Sc2NiSb2 (P-4m2, #115) by r²SCAN => shear modulus 48 GPa, Young modulus 122 GPa
LiAgBeSiS4 (I-4, #82) by PBE0 => volume 18.5 Å3/atom